DFT results

Calculations on a C atom (bonded to 3 H and C, and to Ru of the surface) of intact adsorbed Hf(MeCp)2Me(OMe) on bare Ru(0001) slab (coverage 0.63 per nm²) with PBEsol ΔSCF on r2SCAN+rVV10 geometries (remark: its lab check passed, but had no case like this; partly dissociated, with a bond stretched by over 18%; at best metastable, as a reacted form is lower) yield a BE(C 1s) relative to the Fermi edge with single-line experimental calibration of 284.34 eV.